According to r²SCAN, La6CO2N3 in No. 12 has a partial DOS of La 5d states at EF per eV and La atom of 0.27, a partial DOS of La 4f states at EF per eV and La atom of 0.033, a partial DOS of C 2p states at EF per eV and C atom of 0.13, a partial DOS of O 2p states at EF per eV and O atom of 0.019 and a partial DOS of N 2p states at EF per eV and N atom of 0.041. According to r2SCAN+rVV10 shifted to the HSE06 gap, C17H13Cl2NO4 in No. 2 has a RI (long-wavelength limit) of 1.80, an ε∞ of 3.23, an optical constant n at 589 nm of 1.86, a long-wavelength birefringence of 0.326, a birefringence Δn at 589 nm of 0.393 and a V-number of 14. According to r2SCAN+rVV10, C10H22O4 in No. 14 has a modulus of rigidity (G) of 8.4 GPa, a tensile modulus of 21.6 GPa, a transverse contraction ratio of 0.29, a crystallographic density Dx of 1.29 g/cc, a bulk modulus of 16.1 GPa and a universal elastic anisotropy (AU) of 2.1. At the r²SCAN level, Hf6ZnAl in No. 123 shows a spectral reflectance R(λ) at 450 nm of 56 %, a spectral reflectance R(λ) at 550 nm of 60 %, a spectral reflectance R(λ) at 633 nm of 59 % and a spectral reflectance R(λ) at 650 nm of 60 %. At the r²SCAN level, Li2B24C in P-4n2 shows a ρλ along the worst axis of 49.4 ×10⁻¹⁶ Ω m². According to r²SCAN, LuFe6Sn6 in No. 191 has an average QTAIM charge of Lu of 1.50 e, an average QTAIM charge of Fe of 0.01 e and an average QTAIM charge of Sn of -0.26 e. At the r²SCAN level, CsK2ZnH5 in No. 140 shows a number of 5p electrons per cesium atom in filled states of 6.0, a VBM-referenced center of mass of the occupied Cs 5p partial DOS of -7.93 eV, a number of 3p electrons per potassium atom in filled states of 6.0, a VBM-referenced center of mass of the occupied K 3p partial DOS of -13.72 eV, a number of 3d electrons per zinc atom in filled states of 10 and a VBM-referenced center of mass of the occupied Zn 3d partial DOS of -5.80 eV. At the r2SCAN+rVV10 level, CsCdAsS3 in No. 14 shows a main component Vzz of the EFG tensor at Cs of 3.32 ×10²¹ V/m², a (Vxx − Vyy)/Vzz at the Cs site of 0.81, a magnitude of the Cs quadrupole coupling constant of 0.275 MHz, a highest nuclear quadrupole resonance frequency of cesium of 0.055 MHz, a main component Vzz of the EFG tensor at Cd of -6.06 ×10²¹ V/m² and a (Vxx − Vyy)/Vzz at the Cd site of 0.86. At the r2SCAN + spin-orbit coupling level, C13H13AgN4O3S in P-1 shows a magnitude of the valence-band spin splitting of 0.00 meV, a valence-band spin-splitting coefficient α of 0.00 eV Å, a magnitude of the conduction-band spin splitting of 0.00 meV and a conduction-band spin-splitting coefficient α of 0.00 eV Å. According to r2SCAN+rVV10, Rb2TcBr4Cl2 in I4/mmm has a main component Vzz of the EFG tensor at Cl of 14.1 ×10²¹ V/m², a (Vxx − Vyy)/Vzz at the Cl site of 0.00, a magnitude of the Cl quadrupole coupling constant of 27.8 MHz and a highest nuclear quadrupole resonance frequency of chlorine of 13.9 MHz. At the r²SCAN level, CaCu6Sb4 in No. 174 shows an atomic volume of 18.4 Å^3/atom. At the r²SCAN level, Ni4Zn in R-3m shows a number of 3d electrons per nickel atom in filled states of 8.8, an occupied Ni 3d band centre relative to EF of -2.25 eV, a number of 3d electrons per zinc atom in filled states of 10 and an occupied Zn 3d band centre relative to EF of -8.01 eV.